DFT results

## AlMe3 adsorbed on GaN(0001), with OH on three in four of the top Ga atoms and H2O on the rest, adsorbed without dissociation, 0.95/nm²
rev-vdW-DF2//r2SCAN+rVV10 results
remark: not checked against measurements; the slab has an unscreened polarization field; the surface is metastable, as it has a lower form; at best metastable, as a reacted form is lower in r2SCAN+rVV10
adsorption energy referenced to half a gas-phase Al2Me6 dimer: -0.64 eV